We ran PBE0-D3(BJ)//ωB97X-D3(BJ) on the reaction AsCl$_2$(NCO)(g) + e⁻ → AsCl$_2$⁺(g) + NCO(g) + 2e⁻ (remark: not checked against measurements) and found that its thermochemical threshold energy at 0 K is 11.89 eV.

We ran ωB97M-V//ωB97X-D3(BJ) on the gas-phase dissociative electron attachment e⁻ + Al(iPr) → Al + iPr⁻ (remark: not checked against measurements) and found that its thermochemical threshold energy at 0 K is 2.90 eV.

We ran r2SCAN-D4//ωB97X-D3(BJ) on the gas-phase dissociative ionization e⁻ + TaCl5(NMe3) → TaCl4(NMe3) + Cl⁺ + 2 e⁻ (remark: not checked against measurements) and found that its thermochemical threshold energy at 0 K is 16.70 eV.

We ran r2SCAN-D4//ωB97X-D3(BJ) on the gas-phase ion-pair formation e⁻ + AlBr3(PMe3) → AlBr2(PMe3)⁺ + Br⁻ + e⁻ (remark: not checked against measurements) and found that its thermochemical threshold energy at 0 K is 6.84 eV.

We ran B2GP-PLYP-D3(BJ)//ωB97X-D3(BJ) on the gas-phase DEA pathway of CoI(CO)$_2$ with CoI(CO)⁻ as the ionic fragment and CO as the neutral fragment (remark: not checked against measurements) and found that its thermochemical threshold energy at 0 K is -0.42 eV.

When the gas-phase dissociative ionization e⁻ + NbO(OMe)3 → Nb(OMe)3⁺ + O + 2 e⁻ is calculated with r2SCAN-D4//ωB97X-D3(BJ) (remark: not checked against measurements), the thermochemical threshold energy at 0 K is 13.43 eV.

We ran CCSD(T)//ωB97X-D3(BJ) on the gas-phase dissociative ionization e⁻ + AuMe(CNMe) → AuMe + CNMe⁺ + 2 e⁻ (CNMe: methyl isocyanide) (remark: not checked against measurements) and found that its thermochemical threshold energy at 0 K is 13.04 eV.

When the (CH$_3$)$_2$CHNHC(CH$_3$)$_2$ + H⁺ + 2e⁻ channel in the electron ionization of gas-phase HNiPr$_2$ (parent molecule: diisopropylamine) is calculated with B2GP-PLYP-D3(BJ)//ωB97X-D3(BJ) (remark: this method's mean absolute error is over its lab check's limit), the thermochemical threshold energy at 0 K is 17.27 eV.

When the dipolar dissociation (DD) channel e⁻ + HfCl$_3$(O$_2$CH) → [O$_2$CH]⁻ + [HfCl$_3$]⁺ + e⁻ (gas phase) is calculated with PBE0-D3(BJ)//ωB97X-D3(BJ) (remark: not checked against measurements), the thermochemical threshold energy at 0 K is 9.83 eV.

We ran PBE0-D3(BJ)//ωB97X-D3(BJ) on the gas-phase dissociative ionization e⁻ + Ta(NtBu)Br → Ta(NtBu)⁺ + Br + 2 e⁻ (remark: not checked against measurements; a ground state's spin is unsure) and found that its thermochemical threshold energy at 0 K is 10.73 eV.

When the gas-phase ion-pair formation e⁻ + CFI → CI⁺ + F⁻ + e⁻ is calculated with ωB97M-V//ωB97X-D3(BJ) (remark: not checked against measurements; unsure, as CCSD(T) disagrees), the thermochemical threshold energy at 0 K is 10.25 eV.

When the gas-phase dissociative electron attachment e⁻ + InH2(NHtBu) → InH2⁻ + NHtBu is calculated with CCSD(T)//ωB97X-D3(BJ) (remark: not checked against measurements), the thermochemical threshold energy at 0 K is 1.71 eV.

When the ion-pair process e⁻ + W(CO)$_5$(N$_2$) → [W(CO)$_4$(N$_2$)]⁻ + [CO]⁺ + e⁻ (gas phase) is calculated with r2SCAN-D4//ωB97X-D3(BJ) (remark: not checked against measurements), the thermochemical threshold energy at 0 K is 13.60 eV.

We ran PBE0-D3(BJ)//ωB97X-D3(BJ) on HfO⁻ formation by electron attachment to gas-phase HfO$_2$ with loss of a neutral oxygen atom (remark: not checked against measurements) and found that its thermochemical threshold energy at 0 K is 4.74 eV.

We ran B2GP-PLYP-D3(BJ)//ωB97X-D3(BJ) on the gas-phase ion-pair formation e⁻ + IrCp(CO)(N2) → Ir(CO)(N2)⁺ + Cp⁻ + e⁻ (remark: not checked against measurements) and found that its thermochemical threshold energy at 0 K is 10.36 eV.

We ran PBE0-D3(BJ)//ωB97X-D3(BJ) on the gas-phase ion-pair formation e⁻ + Ta(iPr)Cl4 → Ta(iPr)Cl3⁺ (rearranged) + Cl⁻ + e⁻ (remark: not checked against measurements) and found that its thermochemical threshold energy at 0 K is 6.83 eV.

We ran PBE0-D3(BJ)//ωB97X-D3(BJ) on the gas-phase dissociative ionization e⁻ + Mo(NtBu)2Br2 → Mo(NtBu)2Br⁺ + Br + 2 e⁻ (remark: not checked against measurements) and found that its thermochemical threshold energy at 0 K is 10.81 eV.

We ran ωB97M-V//ωB97X-D3(BJ) on the gas-phase dissociative electron attachment e⁻ + AsMe2(SMe) → AsMe2⁻ + SMe (remark: not checked against measurements) and found that its thermochemical threshold energy at 0 K is 1.94 eV.

We ran r2SCAN-D4//ωB97X-D3(BJ) on the gas-phase dissociative ionization e⁻ + SiCl(OMe)2 → SiCl(OMe)⁺ + OCH3 + 2 e⁻ (remark: not checked against measurements) and found that its thermochemical threshold energy at 0 K is 11.78 eV.

When the gas-phase dissociative electron attachment e⁻ + ZnCl(OAc) → ZnCl⁻ + OAc is calculated with ωB97M-V//ωB97X-D3(BJ) (remark: not checked against measurements), the thermochemical threshold energy at 0 K is 2.27 eV.

We ran PBE0-D3(BJ)//ωB97X-D3(BJ) on the gas-phase ion-pair formation e⁻ + InH(NH2) → InH⁺ + NH2⁻ + e⁻ (remark: not checked against measurements) and found that its thermochemical threshold energy at 0 K is 9.02 eV.

We ran PBE0-D3(BJ)//ωB97X-D3(BJ) on the gas-phase ion-pair formation e⁻ + n-C3F7I → n-C3F7⁺ + I⁻ + e⁻ (parent molecule: heptafluoro-1-iodopropane) (remark: not checked against measurements) and found that its thermochemical threshold energy at 0 K is 8.31 eV.

We ran ωB97M-V//ωB97X-D3(BJ) on the reaction TiF$_4$(AsH$_3$)(g) + e⁻ → TiF$_4$⁺(g) + AsH$_3$(g) + 2e⁻ (remark: not checked against measurements) and found that its thermochemical threshold energy at 0 K is 14.49 eV.

When the electron-induced heterolytic cleavage TiBr$_2$ → TiBr⁺ + Br⁻ in the gas phase is calculated with CCSD(T)//ωB97X-D3(BJ) (remark: not checked against measurements), the thermochemical threshold energy at 0 K is 8.22 eV.